First-principles data

r2SCAN+rVV10 gives the (11-20) surface of Sr3Pd2 (space group R-3) a surface energy of 0.68 J/m2.
r2SCAN+rVV10 predicts that the (1 1 0) surface of bismuth niobate (BiNbO₄) (space group No. 60) has a surface energy of 0.59 J/m2.
DFT-r2SCAN gives the (100) surface of Sr4OF6 (space group P42/nmc) a surface energy of 0.65 J/m2.
DFT-r2SCAN gives the (3 3 1) surface of SnNiRh₂ (space group No. 225) a surface energy of 1.79 J/m2.
r2SCAN+rVV10 predicts that the (0 1 1) surface of BiHgNa₃ (space group No. 11) has a surface energy of 0.41 J/m2.
r2SCAN+rVV10 predicts that the (100) surface of Sc2SiTe4 (space group C2/m) (remark: may be polar) has a surface energy of 0.47 J/m2.
r2SCAN+rVV10 predicts that the (001) surface of La4BiTe7 (space group P-4m2) has a surface energy of 0.52 J/m2.
DFT-r2SCAN predicts that the (2 2 1) surface of Cu₃AsSeS₃ (space group No. 8) has a surface energy of 0.32 J/m2.
DFT-r2SCAN gives the (1 0 0) surface of SnTiO₄ (space group No. 113) a surface energy of 1.15 J/m2.
DFT-r2SCAN predicts that the (301) surface of NaAu2Ga (space group Pnma) has a surface energy of 0.63 J/m2.
DFT-r2SCAN predicts that the (112̄2) surface of PtSrSi (space group No. 187) has a surface energy of 0.94 J/m2.
r2SCAN+rVV10 gives the (0001) surface of palladium thiophosphate (Pd₃P₂S₈) (space group No. 164) a surface energy of 0.20 J/m2.
r2SCAN+rVV10 predicts that the (1 1 0) surface of InCuSiTe₄ (space group No. 82) has a surface energy of 0.61 J/m2.
DFT-r2SCAN predicts that the (1 0 3) surface of AlCu₂ (space group No. 139) has a surface energy of 1.59 J/m2.
DFT-r2SCAN gives the (0 0 1) surface of Tl₅As (space group No. 12) a surface energy of 0.23 J/m2.
DFT-r2SCAN gives the (10-11) surface of hexagonal ZrP (space group P63/mmc) a surface energy of 1.59 J/m2.
DFT-r2SCAN gives the (112̄1) surface of SnCdCa (space group No. 189) a surface energy of 0.72 J/m2.
DFT-PBEsol gives the (202̄1) surface of SnZr₂N (space group No. 194) a surface energy of 1.54 J/m2.
DFT-r2SCAN predicts that the (310) surface of Ba3Ta4O12 (space group Im-3m) has a surface energy of 1.29 J/m2.
DFT-r2SCAN gives the (0 0 1) surface of Hf₈N₅ (space group No. 115) a surface energy of 1.73 J/m2.
DFT-r2SCAN gives the (20-1) surface of Ta3Nb7 (space group C2/m) a surface energy of 2.32 J/m2.
DFT-r2SCAN gives the (0001) surface of Hf₅N₄ (space group No. 166) a surface energy of 2.20 J/m2.
DFT-r2SCAN predicts that the (0 0 1) surface of Zn₅Rb₂As₄ (space group No. 63) has a surface energy of 0.42 J/m2.
DFT-r2SCAN gives the (211) surface of V5Ge3 (space group I4/mcm) a surface energy of 1.93 J/m2.